Computed values

rhombohedral AlGa₅P₂As₄ (R3, rhombohedral), [1-100] axis strained uniaxially by +1.2%; DFT-HSE06; length of lattice vector a 6.906 angstrom; c 19.52 angstrom; volumetric mass density 4.592 g/cc; average nearest-neighbour interatomic distance 2.411 angstrom; minimum first-shell distance around P 2.387 angstrom; largest P–ligand distance in the first coordination shell 2.402 angstrom
tetragonal InCuPd₂ (P4/mmm, tetragonal); DFT-HSE06; average DOS within approximately ±0.2 eV of the Fermi level 0.215 states/eV per atom; average vF 7.689 10⁵ m/s
monoclinic Bi₂Ba₂O₂Te₃ (C2/m, monoclinic); DFT-PBEsol (remark: doubtful); reciprocal of the direction-averaged inverse hole effective mass 0.315 mₑ
tetragonal ZnPt₂Hf (P4/mmm, tetragonal); DFT-PBEsol; volume per atom 15.8 Å3/atom
tetragonal PbAgTeF (P4/nmm, tetragonal), 1.5 GPa; DFT-r2SCAN; lowest q = 0 optical phonon frequency ν_opt (minus sign if imaginary) 37.02 cm^-1; mean electronic dielectric constant ε∞ 9.984; long-wavelength refractive index n∞ averaged over polarisation directions 3.160
tetragonal Cu₂MoTi₃ (P4/mmm, tetragonal); DFT-PBEsol; bulk elastic modulus 152 GPa
tetragonal V₄Ti₄C₃N (I4mm, tetragonal); MACE-MPA-0 (machine-learned potential); heat of formation -0.75 eV/atom
monoclinic Cd₃MgSeTe₂S (Pm, monoclinic); BEEF-vdW; volume per atom 32.0 Å3/atom
IrRu7 (Fm-3m); PET-MAD-S 1.6 (machine-learned potential); Voigt–Reuss–Hill shear modulus 161.1 GPa; modulus of elasticity (Hill average) 400.7 GPa; C11 399.6 GPa; C12 191.2 GPa; C44 215.8 GPa; polycrystalline Poisson's ratio ν (Hill average) 0.244
ZnTiN2 (I-42d); optB88-vdW (remark: doubtful: it includes the strain energy of another functional's geometry); heat of formation -1.03 eV/atom
orthorhombic PdCaO₃ (Cmcm, orthorhombic); SevenNet-0+D3(BJ) (machine-learned potential); Voigt–Reuss–Hill shear modulus 63.37 GPa; modulus of elasticity (Hill average) 166.3 GPa; polycrystalline Poisson's ratio ν (Hill average) 0.312; speed of sound (longitudinal, polycrystalline) 6.393 km/s; isotropic aggregate VS 3.339 km/s; Debye temperature from elastic constants 494.7 K
tetragonal Sr₃CaS₄ (P4/mmm, tetragonal); evGW@r²SCAN; calculated direct band gap 4.876 eV
tetragonal In₄PAs₂Sb (I-4, tetragonal); DFT-r2SCAN; volume per atom 29.3 Å3/atom
tetragonal AgAu₅Si (P4/mmm, tetragonal); DFT-PBEsol (remark: doubtful); average DOS within approximately ±0.2 eV of the Fermi level 0.338 states/eV per atom
monoclinic Al₃GaN₃P (Cm, monoclinic); DFT-HSE06; bulk elastic modulus 154 GPa
trigonal Al₂Co₂Si (P-3m1, trigonal); DFT-HSE06 (remark: without LO-TO splitting); highest-frequency Γ mode without LO–TO splitting 394 cm^-1